DFT results

We ran RPBE ΔSCF on r2SCAN+rVV10 geometries on an O atom (bonded to 2 O, and to Ir of the surface) of intact adsorbed O3 on clean Ir(111) (coverage 0.98 per nm²) (remark: at best metastable, as a reacted form is lower) and found that its binding energy E_b of the oxygen 1s level with respect to the Fermi energy after calibration to one experimental line is 532.80 eV.
We ran PBEsol ΔSCF on r2SCAN+rVV10 geometries on a surface In atom (bonded to 3 P, and to S of the adsorbate; 0.4 Å below the adsorbate-free surface's top heavy atom) beside intact adsorbed EtSH on pristine InP(110) (coverage 0.68 per nm²) (remark: its lab check passed, but had no case like this) and found that its In 3d5/2 binding energy shift relative to the substrate peak is 0.08 eV.
We ran ωB97M-V//ωB97X-D3(BJ) on the gas-phase dissociation GeMeBr2⁺ → GeBr2⁺ + CH3 (remark: not checked against measurements) and found that its 0 K dissociation energy is 3.44 eV.
We ran r2SCAN meta-GGA on a substitutional oxygen dopant in Si (charge 0, C2v symmetry, local vibrational mode: the highest of 2, an asymmetric Si-O-Si stretch) and found that its harmonic vibrational wavenumber is 850 cm⁻¹, its harmonic vibrational frequency (64-site supercell, single k-point) is 834 cm⁻¹ and its harmonic LVM frequency with the defect's ¹⁶O replaced by ¹⁸O is 813 cm⁻¹.
When the gas-phase ion-pair formation e⁻ + AlMe2(NEt2) → AlMe(NEt2)⁺ + CH3⁻ + e⁻ is calculated with r2SCAN-D4//ωB97X-D3(BJ) (remark: not checked against measurements), the thermodynamic threshold (T = 0 K) is 9.22 eV.
When the O-site Cl dopant in a-Ga2O3 (at an O site originally bonded to Ga at 1.81 Å, Ga at 1.89 Å, Ga at 1.90 Å) is calculated with HSE06 hybrid DFT (remark: a learned potential made the glass; not checked against measurements; one site in one model; the ion has left its site, so it's more like an interstitial near a neutral vacancy), the E_c − ε(−/+) is 0.32 eV.
When the reaction Mo(CO)6 → Mo(CO)5* + CO* at a full inhibitor layer of bis(dimethylamino)dimethylsilane (bound by SiMe2(NMe2)2 → SiC4H12N* + C2H6N*; 1.3 per nm²) on clean W(110) (1.48 nm² cell, gas at 10 Pa) is calculated with transition-state theory on optB88-vdW//r2SCAN+rVV10 (remark: not checked against measurements; from a constrained structure, not a true saddle; other bonds change too; the inhibitors move aside, over an unknown barrier; the rate leaves out the wait in a deeper state, so may be far too fast; the top may be a constrained point on the way into the layer; with estimated vibrations), the Arrhenius activation energy at 250 °C, relative to the adsorbed state is 0.49 eV, the log10(k/s⁻¹) from the adsorbed state at 250 °C is 5.6, the log10 of the back-reaction rate constant in s⁻¹ at 250 °C is -4.7 and the log10 of the probability of reaction per gas-surface collision at 250 °C is -6.6.
We ran HSE06 on r2SCAN geometries on an O atom (bonded to 1 In, 1 Ga and 2 Zn; 3.21 Å from the defect) at an O vacancy holding one H (charge -1; as H on metal; the missing O was bonded to 1 In and 2 Ga; nearest metals Ga at 1.5 Å, Zn at 1.6 Å, Zn at 2.3 Å, Ga at 2.5 Å and Ga at 3.0 Å) in amorphous InGaZnO4 (remark: such values missed their lab check; a learned potential made the glass; metals trap two of the electrons, and in HSE06 such forms are almost never as stable as charge +1) and found that its oxygen-17 quadrupolar coupling C_Q is -1.78 MHz.
We ran r2SCAN + a Boltzmann size-effect model on CsCl-type LiAg [Pm-3m] ((110) top surface, current in that plane and perpendicular to [001], single crystal with fully diffuse surfaces) (remark: not checked against measurements; its bulk resistivity comes from a calculation that missed its lab check) and found that its 295 K resistivity of a square nanowire, 5 nm × 5 nm cross-section is 30.6 micro-ohm cm, its 295 K resistivity of a square nanowire, 10 nm × 10 nm cross-section is 18.8 micro-ohm cm and its 295 K resistivity of a square nanowire, 20 nm × 20 nm cross-section is 12.8 micro-ohm cm.
We ran DFT (PBEsol) on off-center O on Ni's site in Ni5Al3 [Cmmm] (the 4h Ni site, with the a axis shorter than b) (remark: not checked against measurements) and found that its E_f − E_f,min for O sites, Ni-rich limit bounded by zero native defect formation energy is 0.00 eV, its E_f − E_f,min for O sites, Al-rich limit bounded by zero native defect formation energy is 0.00 eV and its formation energy relative to the most stable O site, at the midpoint of the chemical potential range is 0.00 eV.
We ran r2SCAN-D4//ωB97X-D3(BJ) on the gas-phase dissociative ionization e⁻ + Ru(allyl)I → RuI + allyl⁺ + 2 e⁻ (remark: not checked against measurements) and found that its thermodynamic threshold (T = 0 K) is 11.51 eV.
When the cleavage of the Si-N bond in SiF3-NHSiH3 (Si3N4 cluster model) by aqueous F⁻ in the presence of NH4⁺ (3 further explicit waters, etchant at 1 mol/L, its parts already together, associative path) is calculated with PBE0-D3(BJ)/SMD//B3LYP-D4 (remark: this method missed its lab check; ωB97M-V's Si-N barriers are far below those from measured etch rates), the Gibbs free energy of activation ΔG‡ at 25 °C for the greatest climb from the reactants or any previously reached minimum is 42.2 kJ mol⁻¹ and the log10 of the per-bond transition state theory rate in s⁻¹ at 25 °C with 1 M preformed etchant complex is 5.4.